First-principles data

compound & space group & experiment & functional & rigidity modulus [GPa] & elastic modulus (E) [GPa] \\
\hline
AlCoGe & Pnma, orthorhombic & - & r2SCAN & 76 & 193 \\
SnGa3MgP5 & C2221, orthorhombic & - & r2SCAN & 43 & 109 \\
Ti12N13 & P-3m1 & - & r²SCAN+rVV10 & 195 & 479 \\
TiLi2N2 & P-3m1, trigonal & - & r2SCAN & 127 & 290 \\
TiTl2O5 & C2/c, monoclinic & - & r²SCAN+rVV10 & 44 & 120 \\
β-lithium stannate & - & - & r2SCAN & 58 & 146 \\
OsNiW2B2 & Pmn21, orthorhombic & - & r2SCAN & 121 & 325 \\
Nb14S5 & Pnma, orthorhombic & - & r2SCAN & 88 & 230 \\
RhNiMg2As2 & Pmn21, orthorhombic & - & r2SCAN & 33 & 91 \\
AlNaGeO4 & Pna21, orthorhombic & - & r2SCAN & 30 & 75 \\
Mn2B & P4/nmm & - & r2SCAN & 46 & 119 \\
molybdenum borocarbide & Cmcm, orthorhombic & Young's modulus 460 GPa (orthorhombic) & r2SCAN & 196 & 493 \\
ZnLa4Li3SbO4Te3 & Cm, monoclinic & - & r2SCAN & 35 & 87 \\
Al4GaTi2Ge & Cmmm, orthorhombic & - & PBEsol & 92 & 217 \\
Mo3SbSe5 & Cm, monoclinic & - & r²SCAN+rVV10 & 28 & 73 \\
Sc5KAs4Te2 & P-3m1, trigonal & - & r2SCAN & 40 & 99 \\
Mg2Ca7Sb2Te6 & R-3m, rhombohedral & - & r²SCAN+rVV10 & 22 & 55 \\
BaNbTcO7 & R-3 & - & r2SCAN & 24 & 64 \\
BeCs2SiTe2Se2 & C2, monoclinic & - & r2SCAN & 6 & 16 \\
NbSiAs & P4/nmm & - & PBEsol & 109 & 269 \\
ZrY2O5 & Pnma, orthorhombic & - & r2SCAN & 104 & 263 \\
orthorhombic barium digermanide & - & - & PBEsol & 20 & 49 \\
Pt3PdBa4Si4 & P-6m2, hexagonal & - & r2SCAN & 17 & 47 \\
RuIr2Zn9 & P63/mmc & - & r2SCAN & 55 & 147 \\
ScGa5B6O18 & P-3, trigonal & - & r2SCAN & 110 & 281 \\
Gd8MnGa7O24 & P21/c & - & r2SCAN & 87 & 226 \\
Ti2Tl2O5 & Pbam, orthorhombic & - & r2SCAN & 36 & 93 \\
Al3HgLiSi3O12 & P-3, trigonal & - & r2SCAN & 21 & 59 \\
bismuth selenide & Pmmn, orthorhombic & Bi2Se3 (R-3m): Young's modulus 58.6 GPa (film, polycrystalline, (00l)-textured, nanoindentation) & r²SCAN+rVV10 & 12 & 33 \\
silver tantalate & Pnma, orthorhombic & - & PBEsol & 62 & 168 \\
Bi2InBa2F & P212121, orthorhombic & - & r²SCAN+rVV10 & 16 & 42 \\
AlHf4N2 & Cmcm, orthorhombic & - & r²SCAN+rVV10 & 108 & 273 \\